Ga-Zn-O in the amorphous phase (Ga:Zn at. ratio 1:2), Zn atom (bonded to 4 O at 1.92 to 2.09 Å), defect-free, quenched sample 5 by HSE06 on r2SCAN geometries (remark: such values missed their lab check; a learned potential made the glass) -> zinc-67 quadrupolar coupling C_Q 17.4 MHz